Computed values

Al₃Ga₃PN₅ [P1] / GGA-PBE (remark: doubtful: it includes the strain energy of another functional's geometry) / mixing enthalpy with respect to Cm Ga₆PN₅ and Cm Al₆PN₅ 3.738 meV atom⁻¹